First-principles data

We ran PBEsol on MnGa$_{12}$ (Im$\bar{3}$) (remark: without LO-TO splitting) and found that its highest phonon wavenumber at q = 0 (without LO–TO splitting) is 205 cm-1.

We ran r2SCAN on substitutional platinum on the copper site in CoNiCuAl$_2$ (P3m1) (1 in 6) and found that its density of states within about 0.4 eV of the Fermi energy is 0.595 states/eV per atom.

We ran r2SCAN on Pb substituting for Al (8-fold site) in TiCo2Al3 (P4/mmm) (1 in 12) and found that its a is 2.841 Å, its unit-cell edge length c is 9.882 Å, its average distance from the impurity site to the 8 nearest atoms is 2.562 Å and its per-atom volume change ΔV/V$_0$ is 3.743 %.

We ran HSE06 on CaGa$_2$SiN$_4$ (100) (I$\bar{4}$2m) (7.4 Å film) and found that its E$_{vac}$ − E$_{CBM}$ is 4.83 eV.

We ran r2SCAN+SOC on the neutral hydrogen interstitial in Sr$_2$In$_2$Al (C2/m) (30-atom cell, from the pure elements) (remark: doubtful: it includes the strain energy of another functional's geometry) and found that its defect formation enthalpy ΔH$_f$ is -0.25 eV.

We ran r2SCAN+rVV10 on InGa$_2$B$_2$N$_5$ (P1) (remark: doubtful: it includes the strain energy of another functional's geometry) and found that its ΔH$_{mix}$ relative to InGa$_4$N$_5$ (Cm) and InB$_4$N$_5$ (Cm) is 95.89 meV atom⁻¹.

When substitutional fluorine on the oxygen site in Ba$_2$ScAsO$_6$ (Fm$\bar{3}$m) (1 in 24) is calculated with DD-r2SCANH, the calculated E$_{LUMO}$ − E$_{HOMO}$ is 1.781 eV, the total spin moment per cell is 1 μB and the largest local spin magnetic moment μ$_{spin}$ is 0.193 μB.

When substitutional bismuth on the sulfur site in chalcopyrite CuAlS$_2$ (I$\bar{4}$2d) (1 in 16) is calculated with Hartree-Fock (remark: doubtful: the run may have ended in a false, metastable or unconverged electronic or spin state), the total spin moment per cell is 0.500 μB and the largest local spin magnetic moment μ$_{spin}$ is 0.230 μB.

We ran HSE06 on La$_3$Al$_3$Ga$_2$SnO$_{14}$ (P321) and found that its D$_{calc}$ is 5.491 g/cm^3, its average nearest-neighbor distance ⟨d$_{NN}$⟩ is 1.881 Å, its a is 8.202 Å, its unit-cell edge length c is 5.086 Å, its avg. distance from Ga to its 4 NNs is 1.833 Å and its avg. distance from Al to its 4 NNs is 1.780 Å.

We ran r2SCAN on Y$_4$PdAg$_2$Ga (10$\bar{1}$0) (R$\bar{3}$m) (7.2 Å film) and found that its surface energy γ is 1.19 J m⁻².

When Cd substituting for Pd in MnP-type PdSi (Pnma) (1 in 16) is calculated with MACE-MPA-0 (machine-learned potential), the substitution energy E$_{sub}$ is 2.31 eV.

We ran PET-OMAD-S (machine-learned potential) on a neutral O vacancy in Hf4O (Pm-3m) (40-atom cell, Hf-rich) and found that its defect formation enthalpy ΔH$_f$ is 0.46 eV.

When the neutral mercury self-interstitial in CsHg$_2$InTe$_4$ (I222) (32-atom cell, from the pure elements) is calculated with r2SCAN+D3(BJ)-ATM (remark: doubtful: it includes the strain energy of another functional's geometry), the defect formation enthalpy ΔH$_f$ is -0.06 eV.

We ran r2SCAN on La$_3$Pt$_3$InGaSn (Pm) and found that its transverse acoustic velocity v$_T$ in polycrystalline form is 1.914 km s⁻¹ and its Debye temperature derived from elastic moduli is 224.0 K.

We ran r2SCAN+D4 on a two-dimensional structure of In$_2$S$_2$Se (R$\bar{3}$m) (1 layer) and found that its harmonic average of the effective mass of holes over crystal directions is 0.527 m0.

We ran PBEsol on Ti$_5$Pd (110) (P4/mmm) (4.1 Å film) and found that its surface energy γ is 1.82 J m⁻².

When YCo$_2$Si$_2$ (100) (I4/mmm) (9.6 Å film) is calculated with HSE06, the E$_{vac}$ − E$_F$ is 4.17 eV.

When Sr$_2$Zr$_3$O$_8$ (C2/m) is calculated with LC-ωPBE, the cell volume per atom is 15.3 Å^3/atom.

We ran LDA on Al$_5$Ga$_3$Sb$_4$As$_4$ (Cm) (remark: doubtful: it includes the strain energy of another functional's geometry) and found that its formation energy from the elements is -0.08 eV atom⁻¹.

When Ti$_2$Al (I4/mmm) is calculated with r2SCAN, the a is 3.174 Å and the unit-cell edge length c is 9.871 Å.

We ran HSEsol on UBi$_2$O$_6$ (11$\bar{2}$0) (P$\bar{3}$m1) (7.7 Å film) and found that its calculated E$_g$^dir is 3.076 eV.

We ran HSE06 on BaSr$_2$Ca$_4$ (11$\bar{2}$0) (P3m1) (8.0 Å film) (remark: doubtful) and found that its density of states within about 0.2 eV of the Fermi energy is 1.067 states/eV per atom.

When neutral antimony on the indium site (site 1 of 3) in In$_3$Au$_4$Sb$_3$Bi$_2$ (Cm) (36-atom cell, from the pure elements) is calculated with HSE06 (remark: doubtful: it includes the strain energy of another functional's geometry), the defect formation enthalpy ΔH$_f$ is 0.85 eV.

When Sc$_3$CoAl$_3$Sn$_2$ (10$\bar{1}$0) (P$\bar{6}$2m) (12.0 Å film) is calculated with r2SCAN, the E$_{vac}$ − E$_F$ is 3.83 eV.

When substitutional vanadium on the titanium site in tetragonal perovskite PbTiO$_3$ (25% V) is calculated with B1WC (remark: doubtful: it relaxed to a cell whose proportions differ from the given one's by over 8%), the calculated largest spacing between adjacent energy levels near the Fermi level is 2.522 eV, the calculated E$_{LUMO}$ − E$_{HOMO}$ is 2.522 eV, the total spin moment per cell is 1 μB and the largest local spin magnetic moment μ$_{spin}$ is 0.956 μB.

When substitutional carbon on the oxygen site in Sc$_3$ZnO (P6$_3$/m) (1 in 6) is calculated with HSE06, the density of states within about 0.4 eV of the Fermi energy is 0.568 states/eV per atom.

When the (010) surface of Bi2Te2Se (P21/m) (8.7 Å film) is calculated with HSE06, the calculated energy band gap is 1.14 eV. Measurements on bulk Bi2Te2Se (R-3m) find a band gap of 0.3 eV.

When ordered In$_{0.375}$Ga$_{0.625}$As (Fmm2) is calculated with r2SCAN, the calculated largest spacing between adjacent energy levels near the Fermi level is 0.476 eV and the calculated E$_{LUMO}$ − E$_{HOMO}$ is 0.476 eV.

When Sr2NiPt3Si4 (P-4m2) is calculated with vdW-DF3-opt2, the density of states within about 0.4 eV of the Fermi energy is 0.522 states/eV per atom.

We ran N12 on Ti$_2$Ru$_3$Sb$_2$ (11$\bar{2}$0) (R3m) (10.9 Å film) (remark: doubtful: it includes the strain energy of another functional's geometry) and found that its surface energy γ is 1.90 J m⁻².

We ran PBEsol on scheelite GdVO$_4$ (001) (5.6 Å film) and found that its surface energy γ is 0.70 J m⁻².

When HfTaSb$_2$ (P2$_1$) is calculated with mBEEF, the cell volume per atom is 20.1 Å^3/atom.